Calculated properties

When Bi (R-3m) is measured, the bulk modulus is 32.5 GPa (trigonal, single crystal, 300 K, Reuss value derived from single-crystal elastic constants). Calculations on α-elemental bismuth with PET-OMAD-S (machine-learned potential) yield a bulk modulus B0 of 34 GPa.

With MACE-MPA-0 (machine-learned potential), we obtain for La₃ScN in Pm-3m a volume per atom of 27.6 Å³ per atom.